Computed values

When a free-standing (011) film of 4 cation layers cut from polar orthorhombic (Pca21) HfO2 (polar axis c, bare) is calculated with one-shot HSE06 on r2SCAN+rVV10 orbitals and geometries (remark: not checked against measurements), the polymorph energy of the bulk from which the slab was cut, measured from the monoclinic (P21/c) bulk is 71.9 meV per cation.